At the r2SCAN+rVV10 level, ZnCl₂ on hydroxylated β-Ga₂O₃(010) with 5.8 μ1-OH and 5.8 bridging OH per nm² (non-dissociative adsorption, θ = 0.73 nm⁻²) (remark: partly dissociated, with a bond stretched by over 18%) shows a shortest bond from adsorbate Cl to surface Ga of 2.48 Å, a shortest bond from adsorbate Zn to surface O of 2.00 Å, a shortest donor-H-to-acceptor distance in O-H···Cl hydrogen bonds from the surface of 2.30 Å and a largest-magnitude change in Zn-Cl bond length on adsorption (signed) of 0.461 Å.

According to r2SCAN ΔSCF on r2SCAN+rVV10 geometries, an N atom (in a molecule with no bond to the surface; bonded to H, N and C; donating an H bond to O) of intact adsorbed benzotriazole on α-cristobalite SiO₂ (101) with silanol number α_OH = 4.9 nm⁻² (single silanols) (coverage = 0.61/nm2) (remark: its lab check passed, but had no case like this) has a BE(N 1s) relative to E_vac of the surface prior to adsorption (single-line experimental calibration) of 406.74 eV.

At the r2SCAN+rVV10 level, one W atom on substrate-free graphene with a V_6 hole (one C6 ring removed) and one F attached to each of its 6 rim atoms (adsorption site, 72-atom periodic sheet) shows a work function on the adatom side of the sheet of 4.15 eV.

According to r2SCAN+rVV10, the ligand transfer F* + Si(CH3)4 → CH3* + SiF(CH3)3, which hands CH3 to a top Al atom (originally bonded to 5 F) on α-AlF₃(011̄2), 5c site (simulation cell with a 1.92 nm² cross-section parallel to the surface) has a difference in zero-point energy between the transition state and the adsorbed state (TS minus adsorbed) of -0.04 eV, a zero-point vibrational energy correction to the TS energy, with separated reactants as the zero of energy of 0.00 eV, a zero-point correction to the adsorption energy before reaction of 0.03 eV and a ZPVE correction to ΔE_rxn (separated products relative to separated reactants) of -0.02 eV.

According to r2SCAN+rVV10, an individual Ag atom on an uncovered MgO(100) substrate (without surface reaction) (remark: this method missed its lab check) has a −E_ads, relative to the free atom (positive for stable adsorption) of 0.75 eV.

According to HSE06 on r2SCAN geometries, an O atom (bonded to 2 In and 1 Zn; 3.16 Å from the defect) at interstitial H (charge +1; as a hydroxyl; nearest metals In at 2.4 Å, In at 2.5 Å, In at 2.6 Å, Ga at 3.1 Å and In at 3.1 Å) in amorphous indium gallium zinc oxide with an atomic ratio of In:Ga:Zn = 3:1:1 (remark: such values missed their lab check; a learned potential made the glass) has a ¹⁷O NMR quadrupolar coupling parameter C_Q of 4.44 MHz.

According to transition-state theory on r2SCAN+rVV10, the reaction Ru(tmm)(CO)3 → Ru(tmm)(CO)2* + CO* (Ru(tmm)(CO)3 = tricarbonyl(trimethylenemethane)ruthenium) at a full inhibitor layer of benzotriazole (bound by benzotriazole → C6H4N3* + ½ H2; 4.7 per nm²), less one molecule per cell, on clean copper (111) surface (cell footprint 1.48 nm², gas pressure set to 10 Pa) (remark: not checked against measurements; the inhibitors move aside, over an unknown barrier; the product can fall back, so it assumes a further step that takes 1 s; with estimated vibrations) has a common logarithm of the net per-site reaction rate in s⁻¹ at 150 °C, competition from other reactions ignored of -27.9, a common logarithm of the net per-site reaction rate in s⁻¹ at 250 °C, competition from other reactions ignored of -25.1 and a common logarithm of the net per-site reaction rate in s⁻¹ at 350 °C, competition from other reactions ignored of -23.2.

According to r²SCAN, an O atom (bonded to 2 In and 2 Zn; to 3 In and 1 Zn without the defect; 2.19 Å from the defect) at an O vacancy (charge +2; the missing O was bonded to 1 In, 1 Ga and 1 Zn; nearest metals Zn at 2.2 Å, In at 2.2 Å, Ga at 2.3 Å, Zn at 3.3 Å and In at 3.4 Å) in amorphous indium gallium zinc oxide with an atomic ratio of In:Ga:Zn = 4:2:3 (remark: such values missed their lab check; a learned potential made the glass) has a ¹⁷O NMR quadrupolar coupling parameter C_Q of -3.38 MHz and an EFG asymmetry parameter η of 0.79.